Within r2SCAN, Fe<sub>2</sub>MnAl (P4mm, No. 99) is found to have an occupation n_3d per Fe atom of 6.8, a barycentre of the filled part of the Fe 3d band referenced to the Fermi energy of -2.43 eV, an occupation n_3d per Mn atom of 5.8, a barycentre of the filled part of the Mn 3d band referenced to the Fermi energy of -2.46 eV, an occupation n_3p per Al atom of 2.6 and a barycentre of the filled part of the Al 3p band referenced to the Fermi energy of -3.78 eV.
Within r2SCAN, KCeBe<sub>2</sub>H<sub>8</sub> (R-3m, No. 166) is found to have a zz component of the K electric-field-gradient tensor in its principal axis system of 0.005 ×10²¹ V/m², a η of the EFG at K of 0.10, a size of the K NMR quadrupolar coupling C<sub>Q</sub> of 0.0079 MHz, a K NQR frequency ν<sub>NQR</sub> (highest line) of 0.004 MHz, a zz component of the Be electric-field-gradient tensor in its principal axis system of 0.39 ×10²¹ V/m² and a η of the EFG at Be of 0.00.
CaMn(SO<sub>4</sub>)<sub>2</sub> (P-3m1, No. 164) was studied in r²SCAN+U shifted to the HSE06 gap, where its static index of refraction (electronic only) equals 1.62, its optical dielectric constant equals 2.64, its refractive index n (λ = 589 nm) equals 1.64, its Δn (long-wavelength limit) equals 0.020, its birefringence at 589 nm equals 0.021 and its Abbe number equals 70.
Within r2SCAN, Y2Au2Sn3 (Cmcm) is found to have a hyperbolic window width of 0.00 eV and a mean imaginary dielectric constant ε₂ due to interband transitions at wavelengths of 800 to 2500 nm of 48.
Within r2SCAN, HoMnGe (Pnma, No. 62) is found to have a mean imaginary dielectric constant ε₂ due to interband transitions at wavelengths of 800 to 2500 nm of 24.
Within r2SCAN, AcPuO<sub>5</sub>H (C2/c, No. 15) is found to have a valence-band separation E<sub>v1</sub> − E<sub>v2</sub> within the VBM spin channel of 0.02 eV.
Within r2SCAN, AgTa<sub>3</sub>S<sub>6</sub> (P6<sub>3</sub>/mcm, No. 193) is found to have a total DOS at the Fermi energy calculated with SOC of 0.45 per eV per atom.
Within r²SCAN+rVV10 shifted to the HSE06 gap, GeAtBr (P3m1, No. 156) is found to have an index of refraction at 589 nm for light polarized perpendicular to the c-axis of 3.21 and a n (E ∥ c, λ = 589 nm) of 2.98.
Sc<sub>2</sub>CuAg<sub>3</sub> (P4mm, No. 99) was studied in r2SCAN, where its ρ × λ (worst axis) equals 22.4 ×10⁻¹⁶ Ω m².
Within r2SCAN, La2Ir2AsPO2 (P4mm) is found to have an average La Bader charge of 1.99 e, an average Ir Bader charge of -0.44 e, an average As Bader charge of -0.20 e, an average P Bader charge of -0.23 e and an average O Bader charge of -1.34 e.
Y<sub>8</sub>GeTe<sub>4</sub>S<sub>3</sub> (R-3m, No. 166) was studied in r²SCAN+rVV10, where its ρ × λ (worst axis) equals 55.6 ×10⁻¹⁶ Ω m².
Within r2SCAN, CuMgIn<sub>4</sub>S<sub>8</sub> (R3m, No. 160) is found to have a Cu-3d N(E<sub>F</sub>) per eV per Cu atom of 1.41, an In-5s N(E<sub>F</sub>) per eV per In atom of 0.004, an In-5p N(E<sub>F</sub>) per eV per In atom of 0.013 and a S-3p N(E<sub>F</sub>) per eV per S atom of 0.38.
Within r2SCAN, NiCuZn (C2/c, No. 15) is found to have a colour parameter L* of 82, a color coordinate a* of 2, a b* (CIELAB color) of 2 and a C*<sub>ab</sub> of 3.
TaW<sub>3</sub>B<sub>4</sub> (Pmm2, No. 25) was studied in r2SCAN, where its volume-specific absorption cross-section σ<sub>abs</sub>/V of a small sphere in H₂O (400–700 nm) equals 16 μm²/μm³ and its volume-specific absorption cross-section σ<sub>abs</sub>/V of a small sphere in H₂O (700–1350 nm) equals 3.9 μm²/μm³.
Within r2SCAN, Y2Ni4InSi3 (P-4m2) is found to have a distance between the nearest nickel and silicon atoms of 2.25 Å, a distance between the nearest nickel and indium atoms of 2.48 Å and a distance between the nearest yttrium and nickel atoms of 3.04 Å.
Within r2SCAN, YAgSn<sub>2</sub>S<sub>4</sub> (P2/m, No. 10) is found to have an E<sub>g</sub> (r2SCAN, no SOC) of 0.77 eV.
Within r2SCAN, TiZn3Ga3 (R-3m) is found to have a mean Bader atomic volume of titanium of 10.8 Å3, a mean Bader atomic volume of zinc of 16.8 Å3 and a mean Bader atomic volume of gallium of 18.1 Å3.
Pd<sub>9</sub>Au<sub>2</sub>Bi<sub>4</sub> (P-3m1, No. 164) was studied in r2SCAN, where its colour parameter L* equals 79, its color coordinate a* equals 1, its b* (CIELAB color) equals 1 and its C*<sub>ab</sub> equals 1.
Within r²SCAN+rVV10 shifted to the HSE06 gap, C<sub>8</sub>H<sub>14</sub>N<sub>4</sub>O<sub>4</sub> (P-1, No. 2) is found to have a direct optical absorption onset E<sub>onset</sub> at 1 μm⁻¹ of 3.97 eV, a calculated absorption edge offset above E<sub>g</sub> of 0.06 eV, a direct optical absorption onset E<sub>onset</sub> at 10 μm⁻¹ of 4.23 eV, a direct contribution to the absorption coefficient at 589 nm of 0.00 per μm and an ideal solar cell efficiency for a 0.5 μm thick absorber with direct absorption only of 0.0 %.
Ta<sub>4</sub>Nb<sub>4</sub>W (I4/mmm, No. 139) was studied in r2SCAN, where its size of the Nb NMR quadrupolar coupling C<sub>Q</sub> equals 7.41 MHz, its Nb NQR frequency ν<sub>NQR</sub> (highest line) equals 1.22 MHz, its zz component of the W electric-field-gradient tensor in its principal axis system equals -1.68 ×10²¹ V/m² and its η of the EFG at W equals 0.00.
PdAu6Sn (Amm2) was studied in r2SCAN, where its plasma frequency equals 5.76 eV, its v<sub>F</sub>,rms equals 8.07 ×10⁵ m/s, its interconnect figure of merit ρλ equals 13.0 ×10⁻¹⁶ Ω m², its lowest plasma frequency ω<sub>p</sub> equals 5.02 eV, its ħω_p (max) equals 6.65 eV and its ρ<sub>0λ</sub> along the best axis equals 10.1 ×10⁻¹⁶ Ω m².
Ta<sub>4</sub>W<sub>3</sub>Fe (Pmmm, No. 47) was studied in r²SCAN + SOC, where its m<sub>L</sub>(Fe) with spins along the c direction equals 0.085 Bohr magnetons and its m<sub>orb</sub>(Fe) for M ∥ b equals 0.068 Bohr magnetons.
Within r2SCAN, HfCoPdAl (F-43m, No. 216) is found to have a formation energy from the elements of -0.66 eV atom⁻¹.
Ba<sub>2</sub>GaBi<sub>3</sub> (Pmm2, No. 25) was studied in r²SCAN+rVV10, where its formation energy from the elements equals -0.71 eV atom⁻¹.
Within HSE06, Rb6HgO2 (P-31m) is found to have a calculated energy gap of 0.00 eV.
CuNiFe4O8 (C2/m) was studied in r²SCAN+U, where its magnetization M equals 0.21 μ_B/atom.
MnPtCr<sub>2</sub>O<sub>8</sub> (Cmmm, No. 65) was studied in r²SCAN+U, where its mean Bader atomic volume of manganese equals 6.6 Å3, its mean Bader atomic volume of platinum equals 11.7 Å3, its mean Bader atomic volume of chromium equals 7.0 Å3 and its mean Bader atomic volume of oxygen equals 10.7 Å3.
Within r2SCAN, Cs<sub>2</sub>SrCaF<sub>6</sub> (P4/mmm, No. 123) is found to have a mean Bader atomic volume of cesium of 34.9 Å3, a mean Bader atomic volume of strontium of 16.0 Å3, a mean Bader atomic volume of calcium of 11.8 Å3 and a mean Bader atomic volume of fluorine of 17.2 Å3.
KVO2F2 (P21/m) was studied in HSE06, where its calculated energy gap equals 3.54 eV.
Within r2SCAN, TiMnIr2 (P4/mmm) (remark: metallic, and in good metals electrons carry most of the heat) is found to have a bulk modulus divided by modulus of rigidity of 2.13, a longitudinal elastic wave velocity (v<sub>l</sub>) of 5.19 km/s, a transverse sound velocity of 2.79 km/s, a mean sound velocity v<sub>m</sub> of 3.12 km/s, a Debye temperature of 382 K and a lower limit of lattice thermal conductivity of 1.0 W/(m K).
Within r²SCAN + SOC, KMgAlH<sub>6</sub> (P312, No. 149) is found to have an energy separation of the spin-split valence bands of 3 meV and a conduction-band spin splitting of 0.00 meV.
Mn<sub>4</sub>FeCo<sub>3</sub> (Immm, No. 71) was studied in r2SCAN, where its elastic constant C<sub>11</sub> equals 218 GPa, its elastic constant C<sub>12</sub> equals 112 GPa, its elastic constant C<sub>13</sub> equals 117 GPa, its elastic constant C<sub>22</sub> equals 292 GPa, its elastic constant C<sub>23</sub> equals 47.1 GPa and its elastic constant C<sub>33</sub> equals 293 GPa.